Calculated properties

compound	case	functional	remark	reaction enthalpy at 298 K [kJ/mol]
gas-phase abstraction Pt(CH3)2(cod) + Cl → Pt(cyclo[CH2CH2CHCHCH2CHCHCH])(CH3)2 + HCl	cod: 1,5-cyclooctadiene	PBE0-D3(BJ)//ωB97X-D3(BJ)	the same calculation in ωB97M-V missed its lab check on transition metals' reaction enthalpies	-64.5